Computed values

* (001) facet of CuCl<sub>2</sub>, reaction Cu* + 2 Cl* + CH4(g) → Cu vacancy + CuCl(CH3)(g) + HCl(g) at a top Cu atom (originally bonded to 4 Cl), 1.67 nm² cell: r²SCAN+rVV10 (remark: this method missed its lab check on which materials etch; a lower magnetic state may exist) overall reaction energy per atom removed 5.06 eV
* (0001) facet of LaF<sub>3</sub>, reaction La* + 3 F* + 2 HCOOH(g) → La vacancy + LaF(HCOO)2(g) + 2 HF(g) at a top La atom (originally bonded to 9 F), 1.33 nm² cell: RPBE//r²SCAN+rVV10 (remark: r2SCAN+rVV10 missed its lab check on which materials etch) overall reaction energy per atom removed 3.11 eV
* (110) facet of ZnF<sub>2</sub>, reaction Zn* + 2 F* + 2 Ga(NMe2)3(g) → Zn vacancy + Zn(NMe2)2(g) + 2 GaF(NMe2)2(g) at a top Zn atom (originally bonded to 5 F), 1.65 nm² cell: HSE06-D3(BJ)//r²SCAN+rVV10 (remark: r2SCAN+rVV10 missed its lab check on which materials etch) overall reaction energy per atom removed 3.41 eV
* fluorinated monoclinic HfO2(-111), with 18.3 F per nm², reaction Hf* + 4 F* + Hacac(g) → Hf vacancy + HfF3(acac)(g) + HF(g) at a top Hf atom (originally bonded to already come out onto the surface, 6.3 Å from its site, and has 6 F), in a rebuilt form of the surface, 1.31 nm² cell: ωB97M-V//r²SCAN+rVV10 (remark: r2SCAN+rVV10 missed its lab check on which materials etch; the surface has many rebuilt forms, and lower ones may exist; the surface is metastable, as it has a lower form) overall reaction energy per atom removed 2.57 eV
* amorphous form of HfF<sub>4</sub>, reaction Hf* + 4 F* + HBr(g) → Hf vacancy + HfF3Br(g) + HF(g) at a top Hf atom (originally bonded to 6 F), 1.39 nm² cell: ωB97M-V//r²SCAN+rVV10 (remark: r2SCAN+rVV10 missed its lab check on which materials etch; one site of one small amorphous model) overall reaction energy per atom removed 3.23 eV
* solid GaF<sub>3</sub> (space group R-3c), etch reaction GaF3(s) + 2 H(Me2amd)(g) → GaF(Me2amd)2(g) + 2 HF(g) (Me2amd = N,N'-dimethylacetamidinate): HSE06-D3(BJ)//r²SCAN+rVV10 (remark: only r2SCAN+rVV10 has a lab check's verdict) overall reaction energy per atom removed 1.98 eV
* (100) facet of HfF<sub>4</sub>, reaction Hf* + 4 F* + 3 SiCl4(g) → Hf vacancy + HfFCl3(g) + 3 SiFCl3(g) at a top Hf atom (originally bonded to 6 F), 1.52 nm² cell: r²SCAN+rVV10 (remark: this method missed its lab check on which materials etch) overall reaction energy per atom removed 2.58 eV
* (100) facet of LiF, reaction Li* + F* + HCOOH(g) → Li vacancy + Li(HCOO)(g) + HF(g) at a top Li atom (originally bonded to 5 F), 1.18 nm² cell: HSE06-D3(BJ)//r²SCAN+rVV10 (remark: r2SCAN+rVV10 missed its lab check on which materials etch) overall reaction energy per atom removed 3.77 eV
* fluorinated α-Al<sub>2</sub>O<sub>3</sub>(0001) with 10.2×10¹⁴ F/cm², reaction Al* + 3 F* + 2 HCOOH(g) → Al vacancy + AlF(HCOO)2(g) + 2 HF(g) at a top Al atom (originally bonded to 3 F and 3 O), in a rebuilt form of the surface, 1.37 nm² cell: rev-vdW-DF2//r²SCAN+rVV10 (remark: r2SCAN+rVV10 missed its lab check on which materials etch; the starting site has a lower form; the surface has many rebuilt forms, and lower ones may exist) overall reaction energy per atom removed 3.94 eV
* amorphous AlF3, reaction Al* + 3 F* + 2 CH4(g) → Al vacancy + AlF(CH3)2(g) + 2 HF(g) at a top Al atom (originally bonded to 5 F), 1.39 nm² cell: rev-vdW-DF2//r²SCAN+rVV10 (remark: r2SCAN+rVV10 missed its lab check on which materials etch; one site of one small amorphous model) overall reaction energy per atom removed 7.32 eV
* solid YF<sub>3</sub> (space group Pnma), etch reaction YF3(s) + 2 pyridine(g) → YF3(py)2(g) (py = pyridine): RPBE//r²SCAN+rVV10 (remark: only r2SCAN+rVV10 has a lab check's verdict) overall reaction energy per atom removed 0.78 eV
* bulk ScF3 (space group Pm-3m), etch reaction ScF3(s) + HCOOH(g) → ScF2(HCOO)(g) + HF(g): RPBE//r²SCAN+rVV10 (remark: only r2SCAN+rVV10 has a lab check's verdict) overall reaction energy per atom removed 2.28 eV
* clean hexagonal La<sub>2</sub>O<sub>3</sub>(0001) surface, reaction La* + 3 Hacac(g) → La vacancy holding 3 H + La(acac)3(g) at a top La atom (originally bonded to 6 O), 1.20 nm² cell: RPBE//r²SCAN+rVV10 (remark: r2SCAN+rVV10 missed its lab check on which materials etch) overall reaction energy per atom removed -2.04 eV
* (111) facet of SrF<sub>2</sub>, reaction Sr* + 2 F* + pyridine(g) → Sr vacancy + SrF2(py)(g) (py = pyridine) at a top Sr atom (originally bonded to 7 F), 1.29 nm² cell: r²SCAN+rVV10 (remark: not checked against measurements) overall reaction energy per atom removed 5.84 eV
* fluorinated wurtzite ZnO(10-10), with 11.9 F per nm², reaction Zn* + 2 F* + 2 Hdmae(g) → Zn vacancy + Zn(dmae)2(g) + 2 HF(g) (dmae = 2-dimethylaminoethoxide) at a top Zn atom (originally bonded to 4 F and 1 O), 1.34 nm² cell: HSE06-D3(BJ)//r²SCAN+rVV10 (remark: r2SCAN+rVV10 missed its lab check on which materials etch; the surface is metastable, as it has a lower form) overall reaction energy per atom removed 2.26 eV
* NiF2(110), reaction Ni* + 2 F* + 2 CH4(g) → Ni vacancy + Ni(CH3)2(g) + 2 HF(g) at a top Ni atom (originally bonded to 5 F), 1.20 nm² cell: rev-vdW-DF2//r²SCAN+rVV10 (remark: r2SCAN+rVV10 missed its lab check on which materials etch; another spin state is close in energy) overall reaction energy per atom removed 5.86 eV
* clean MgO(100) slab, reaction Mg* + 2 HCl(g) + 2 CO(g) → Mg vacancy holding 2 H + MgCl2(CO)2(g) at a top Mg atom (originally bonded to 5 O), 1.41 nm² cell: RPBE//r²SCAN+rVV10 (remark: not checked against measurements) overall reaction energy per atom removed 0.22 eV
* (10-14) facet of MgCl<sub>2</sub>, reaction Mg* + 2 Cl* + 2 HCOOH(g) → Mg vacancy + Mg(HCOO)2(g) + 2 HCl(g) at a top Mg atom (originally bonded to 5 Cl), 1.56 nm² cell: RPBE//r²SCAN+rVV10 (remark: r2SCAN+rVV10 missed its lab check on which materials etch) overall reaction energy per atom removed 1.71 eV
* β-ZrF<sub>4</sub> (100) facet, reaction Zr* + 4 F* + 4 CF3COOH(g) → Zr vacancy + Zr(CF3COO)4(g) + 4 HF(g) at a top Zr atom (originally bonded to 6 F), 1.54 nm² cell: RPBE//r²SCAN+rVV10 (remark: r2SCAN+rVV10 missed its lab check on which materials etch) overall reaction energy per atom removed 2.50 eV
* bare (-111) surface of monoclinic HfO<sub>2</sub>, reaction Hf* + 4 CF3COOH(g) → Hf vacancy holding 4 H + Hf(CF3COO)4(g) at a top Hf atom (originally bonded to 6 O), 1.31 nm² cell: ωB97M-V//r²SCAN+rVV10 (remark: r2SCAN+rVV10 missed its lab check on which materials etch) overall reaction energy per atom removed -1.69 eV
* (100) facet of δ-ZnCl<sub>2</sub>, reaction Zn* + 2 Cl* + CH3OH(g) → Zn vacancy + ZnCl(OCH3)(g) + HCl(g) at a top Zn atom (originally bonded to 4 Cl), 1.82 nm² cell: RPBE//r²SCAN+rVV10 (remark: r2SCAN+rVV10 missed its lab check on which materials etch) overall reaction energy per atom removed 2.18 eV
* LaCl3(10-10), reaction La* + 3 Cl* + 2 iPrOH(g) → La vacancy + LaCl(OiPr)2(g) + 2 HCl(g) at a top La atom (originally bonded to 8 Cl), 1.96 nm² cell: ωB97M-V//r²SCAN+rVV10 (remark: r2SCAN+rVV10 missed its lab check on which materials etch) overall reaction energy per atom removed 6.44 eV
* fluorinated (110) surface of rutile SnO<sub>2</sub> bearing 9.3 F atoms per nm², reaction Sn* + 4 F* + 2 Sn(acac)2(g) → Sn vacancy + SnF2(acac)2(g) + 2 SnF(acac)(g) at a top Sn atom (originally bonded to 5 O and 1 F), 1.29 nm² cell: HSE06-D3(BJ)//r²SCAN+rVV10 (remark: r2SCAN+rVV10 missed its lab check on which materials etch; sensitive to the slab's thickness) overall reaction energy per atom removed 4.35 eV